Simulation summary

Formula & System & Method & Remark & Quadrupole coupling C_Q of ¹⁷O [MHz] \\
\hline
amorphous InGaZnO4 & O atom (bonded to 2 Ga and 2 Zn at 1.88 to 2.08 Å), defect-free, quenched sample 4 & r2SCAN with semicore states & such values missed their lab check; a learned potential made the glass & 2.31 \\